Computed values

formula; space group; case; functional; remark; result
WS0.222Se1.778; P63/mmc; random alloy; r2SCAN+rVV10; -; volume 20.4 Å³/atom
Ag2Zn3F8; C2/m; O on F's site, site 4i at 0.1 0 0.67; r2SCAN with HSE06 band edges; further charges may be stable; "unpaired electrons (charge 0) 1; unpaired electrons (charge -1) 0.00"
SbSe2; C2/m; -; r2SCAN+rVV10; -; "layer electron affinity 3.91 eV; layer thickness between outermost nuclei 3.17 Å; layer spacing in the crystal 5.25 Å; shortest contact between layers 3.30 Å"
monoclinic HfO2; P2_1/c; Sc-Si pair (Sc_Hf–Si_Hf); PBE0; -; "binding energy (positive if they attract) (Sc_Hf(-1) + Si_Hf(+1) → Sc_Hf–Si_Hf(0)) 0.63 eV; binding energy (positive if they attract) (Sc_Hf(-1) + Si_Hf(0) → Sc_Hf–Si_Hf(-1)) 0.26 eV; binding energy (positive if they attract) (Sc_Hf(-1) + Si_Hf(-1) → Sc_Hf–Si_Hf(-2)) 0.15 eV"
LuNi2Si2(001) surface; I4/mmm; Lu-terminated, with Si beneath and, on the other side, Si-terminated, with 2 Ni beneath; DFT-r2SCAN; -; "mean surface energy 1.99 J/m²; mean tensile surface stress averaged over directions 0.2 N/m"
zinc-blende InP; -; S–vacancy pair moving on the P sublattice, q = 0; RPA+ on r2SCAN's orbitals; "r2SCAN's gap at that k-point is only 0.40 eV in one structure, and the RPA is unsure at small gaps; this method missed its lab check"; migration barrier (in all three dimensions) 2.13 eV
ZnGaAlO4; Imma; Mg on Al's site; r2SCAN with HSE06 band edges; further charges may be stable; "transition level above valence band (0/-1) 0.92 eV; transition level below conduction band (0/-1) 4.18 eV"
BaGa2As2; P2_1/c; N on the As site, Wyckoff position 4e (0.29, 0.11, 0.97), at the chemical potential limit most favorable to the defect; r2SCAN+rVV10 with HSE06 band edges; further charges may be stable; "formation energy with Fermi level at valence band top (charge 0) 1.50 eV; formation energy with Fermi level at valence band top (charge -1) 2.99 eV; formation energy with Fermi level at valence band top (charge -2) 4.32 eV; formation energy with Fermi level at valence band top (charge -3) 6.52 eV; formation energy with Fermi level at valence band top (charge -4) 7.97 eV"
Ba2In5P5; Pnma; Ge on the P site, Wyckoff site 4c, atomic coordinates 0.3, 0.25, 0.12; r2SCAN+rVV10 with HSE06 band edges; -; "transition level above valence band (0/-1) 0.03 eV; transition level below conduction band (0/-1) 0.83 eV"
Tl2CS3; C2/c; (001) surface, ending in S over Tl; r2SCAN+rVV10; -; outer atoms move out from slab middle (S) -0.05 Å
WTe2; R3m; -; r2SCAN+rVV10; -; "exfoliation energy 21.9 meV/Å²; exfoliation energy 79 meV/atom; layer ionisation energy 4.89 eV; layer electron affinity 3.72 eV"
SrCaZnP2; Cmc2_1; La on the Ca site; r2SCAN with HSE06 band edges; -; "transition level above valence band (+1/0) 0.97 eV; transition level below conduction band (+1/0) 0.03 eV"